Within ωB97M-V/C-PCM//B3LYP-D4, the aqueous cleavage of the Si-N bond of Si(CH3)(NH2)2-NHSiH3 (a cluster model of SiCN) by HF2⁻ (3 further explicit waters, etchant at 1 mol/L, an alternative to the lowest path found, associative path) (remark: this method missed its lab check; ωB97M-V's Si-N barriers are far below those from measured etch rates) is found to have a Gibbs energy barrier at 25 °C (largest rise from the reactants or any minimum reached first) of 79.8 kJ/mol.
HF-induced In–O bond scission in In(OH)2(H2O)-OSi(OH)3 (a cluster representing indium silicate) in water (extra explicit waters: 3, etchant: 1 M, path: new group binds to the metal first) was studied in ωB97M-V/SMD//B3LYP-D4 (remark: this method missed its lab check; the metal has fewer neighbors than in many solids, so may react far more easily than its film; the metal may hold too few waters; ωB97M-V's barriers on metals are below measured ones; forms with a further bridge, which can be much lower, were left out), where its Gibbs energy barrier at 25 °C (largest rise from the reactants or any minimum reached first) equals 37.1 kJ/mol and its log10 of the Eyring rate per bond in s⁻¹ (25 °C, 1 mol/L of etchant) equals 6.3.